First-principles data

We ran r2SCAN on NbAg4 (space group I4/m) (-3% biaxial strain in the (001) plane, other dimensions held) and found that its theoretical bandgap is 0.00 eV.

We ran r²SCAN-L on LaScP (space group I4/mmm) (remark: doubtful: the cell isn't fully relaxed) and found that its density of states within about 0.2 eV of the Fermi energy is 1.239 states/eV per atom.